Computed values

O vacancy with added H and F near the interface of GeO2 on Ge(001), 0.4 Å into the amorphous GeO2 from interface 1 by r²SCAN (remark: one site in one model; not checked against measurements) → passivation reaction energy (negative if exothermic) exchanging atoms with H2 molecules and F2 molecules at a Fermi level at mid-gap of Ge -4.07 eV, passivation reaction energy (negative if exothermic) from HF (Fermi level at mid-gap of Ge) -1.25 eV
a regular Si-Si bond with added H and F near the interface of SiO2 on Si(001) (model 2), 1.9 Å into the Si from interface 1 by HSE (remark: one site in one model; not checked against measurements) → passivation reaction energy (negative if exothermic) exchanging atoms with H2 molecules and F2 molecules at a Fermi level at mid-gap of Si -4.01 eV, passivation reaction energy (negative if exothermic) from HF (Fermi level at mid-gap of Si) -1.11 eV